DFT results

Q: What does r²SCAN+rVV10 give for initially clean InP(110) after adsorption of 16.3 F atoms per nm² (A = 1.47 nm² per surface cell) (remark: a rebuilt layer, which a real surface needn't reach)?
A: The mean Bader charge before the modification (surface In bonded to 2 F of the added atoms) is 0.90 e, the mean Bader charge after the modification (surface In bonded to 2 F of the added atoms) is 1.35 e, the mean length of the intact back bonds to P before the modification (surface In bonded to 2 F of the added atoms) is 2.540 Å and the mean length of the intact back bonds to P after the modification (surface In bonded to 2 F of the added atoms) is 2.577 Å.

Task: estimate the ωB97M-V//ωB97X-D3(BJ) result for the gas-phase dissociation SnBr3⁻ → SnBr2 + Br⁻ (remark: not checked against measurements).
Answer: dissociation energy at 0 K 2.16 eV

Q: What does r²SCAN+rVV10 give for the reaction HfCp(NMe2)3 → C11H22HfN3* + H* (by C-H scission; HfCp(NMe2)3 = (cyclopentadienyl)tris(dimethylamido)hafnium) at a full inhibitor layer of benzaldehyde (bound by benzaldehyde → C7H5O* + ½ H2; 2.5 per nm²) on clean Ru(0001) (slab cell with a surface area of 1.57 nm²) (remark: not checked against measurements)?
A: The transition-state energy (relative to the separated reactants) is 0.29 eV, the activation barrier (from the adsorbed state) is 1.31 eV and the shift of the transition-state energy by the inhibitor (inhibited less uninhibited surface, each at its best site) is 3.35 eV.

Q: What does LAK on r²SCAN geometries give for an O atom (bonded to 2 In and 2 Ga; 3.62 Å from the defect) at interstitial H (charge -1; as a hydroxyl; nearest metals In at 2.4 Å, In at 2.6 Å, In at 2.7 Å, In at 2.8 Å and Ga at 3.1 Å) in a-In-Ga-O (cation ratio In:Ga = 2:1) (remark: such values missed their lab check; a learned potential made the glass; metals trap two of the electrons, and in HSE06 such forms are almost never as stable as charge +1)?
A: The quadrupole coupling C_Q of ¹⁷O is -2.11 MHz.